Simulation summary

formula & system & theory & remark & oxygen-17 isotropic hyperfine coupling (HFC) [MHz] & principal ¹⁷O hyperfine coupling constant of smallest magnitude [MHz] & ¹⁷O hyperfine tensor eigenvalue of second-largest magnitude [MHz] & largest-magnitude principal component of the oxygen-17 hyperfine interaction [MHz] \\
\hline
amorphous InGaZnO4 (cooled at 3 K/ps) & O atom (neighbours Ga at 1.88 Å (which has 3 O), Ga at 1.88 Å (4 O), Zn at 2.09 Å (4 O); 2.52 Å from the defect) at an O vacancy (charge +1; the missing O was bonded to 2 Ga and 2 Zn; nearest metals Ga at 1.8 Å, Zn at 2.0 Å, Zn at 2.3 Å, Ga at 2.4 Å and Ga at 3.6 Å) & LAK on r2SCAN geometries & not checked against measurements; a learned potential made the glass; this form is never the stable one in HSE06 & -46.4 & -36.7 & -37.0 & -65.4 \\